Calculated properties

crystal & theory & remark & result \\
\hline
monolayer WSe$_{2}$ on a Rh(110) electrode & r2SCAN+rVV10 with HSE06 band edges & this method failed a lab check: a barrier's change between two contacts, against spectra & electron barrier height 0.913 eV; hole barrier height 0.836 eV \\
Zn$_{0.5}$Cd$_{0.5}$S$_{0.6875}$Se$_{0.3125}$/Zn$_{0.125}$Cd$_{0.0625}$Mg$_{0.8125}$S, pseudomorphic on GaAs(001) & HSE06+SOC & - & conduction-band edge of the second layer above that of the first layer 0.844 eV; valence-band edge of the first layer above that of the second layer 0.994 eV; calculated band gap of the first layer 2.234 eV; calculated band gap of the second layer 4.072 eV \\
cubic NaCl(110) on cubic CeO$_{2}$(110) & r2SCAN+rVV10 with HSE06 band edges & - & valence-band edge of the film above that of the substrate 0.12 eV; conduction-band edge of the film above that of the substrate 3.33 eV \\
Re(0001) on top of InTaO$_{4}$(010) & r2SCAN+rVV10 & this method failed a lab check: a work of adhesion's change between two substrates & interfacial cleavage energy 1.76 J/m2; adhesion work (no more than twice the surface energy of the metal) 1.76 J/m2; equilibrium wetting angle θ$_{eq}$ 117 deg \\
tetragonal Ba$_{2}$OTe(001) covered by fcc Co(100) & r2SCAN+rVV10 & - & smallest cross-interface atomic separation 3.06 Å; interfacial dipole shift 2.40 eV \\
P-4m2 AlInP2(112) [zincblende (110)] on Fd-3m Ge(110), fit 2 & r2SCAN+rVV10 & - & interfacial separation energy per unit area 2.15 J/m2; min. cross-interface atomic distance 2.36 Å; potential step due to the interface dipole -0.22 eV \\
Pnnm CaBr2(010) on F-43m CdTe(100) & r2SCAN+rVV10 & - & work of separation (WoS) 0.46 J/m2; smallest cross-interface atomic separation 2.84 Å; interfacial dipole shift -0.45 eV \\
rhombohedral CaCO$_{3}$(0001) covered by hexagonal TiB$_{2}$(0001) & r2SCAN+rVV10 & this method failed a lab check: work of separation & work of separation (WoS) 2.55 J/m2 \\